Computed values

Li5Ni2N3 [C2/m] by r²SCAN → theoretical density 2.64 g/cm3, E_hull (compound itself excluded from the hull) 90 meV/atom, cohesive energy Ec 3.47 eV per atom